First-principles data

* HfSn4S3Se7 in P3m1: HSEsol calculated direct band gap 1.405 eV
* rhombohedral TiBaO3 in R3m, no. 160, under 4 GPa: HSE06 calculated direct band gap 3.741 eV [measured: TiBaO3 (P4mm) at ambient pressure: smallest direct gap 3.05 eV (298 K, optical absorption)]
* wurtzite MgSe in P63mc, no. 186: HSE06 calculated direct band gap 3.646 eV [measured: MgSe (zinc blende, F-43m): band gap 4.05 eV (300 K)]
* tetragonal PbHgSe2 in P-4m2, no. 115, +2% biaxial strain parallel to (110): M11 calculated direct band gap 5.090 eV
* rhombohedral Ga4HgP4Se in R3m, no. 160: DD-r2SCANH+SOC calculated direct band gap 1.633 eV
* Be4Se3O in P-43m, +2% uniaxial strain along [110], other dimensions held: PBEsol calculated direct band gap 1.489 eV
* tetragonal Cd2SiS4 in I-42m, no. 121: OFR2 calculated direct band gap 2.691 eV
* trigonal ordered CsLaS0.5Se1.5 in P3m1, no. 156, +0.75% biaxial strain parallel to (0001): HSE12 calculated direct band gap 3.703 eV
* trigonal SnHf2S2Se4 in P3m1, no. 156, -1% uniaxial deformation along [11-20]: HSE06+D3(BJ) calculated direct band gap 1.882 eV, E(ε) − E(0) 0.945 meV atom⁻¹, uniaxial normal stress (compression negative) -1.321 GPa
* RhAl3S6 in R-3, +1.6% uniaxial strain along [0001]: HSE06 calculated direct band gap 2.155 eV
* rhombohedral PtSnTiS6 in R3, no. 146: SCAN+rVV10 calculated direct band gap 1.025 eV
* orthorhombic Pb3SrS4 in Cmmm, no. 65: RS-DDH calculated direct band gap 1.233 eV
* ScGa2AlN4 in P3m1, -4.5% biaxial strain in the (0001) plane, other dimensions held: r2SCAN calculated direct band gap 3.387 eV
* trigonal ThCu2Br6 in P-31m, no. 162: BEEF-vdW calculated direct band gap 1.999 eV
* tetragonal Ag4NaBr5 in I4/mmm, no. 139, +1.6% (001) biaxial strain, out-of-plane dimension fixed: DD-RSH-CAM calculated direct band gap 4.554 eV
* gurimite (V2Ba3O8), -1.5% (0001) biaxial strain, out-of-plane dimension fixed: DD-r2SCANH calculated direct band gap 6.837 eV [measured: unstrained V2Ba3O8 (rhombohedral, R-3m): optical gap 4.0 eV (fundamental absorption boundary, optical absorption)]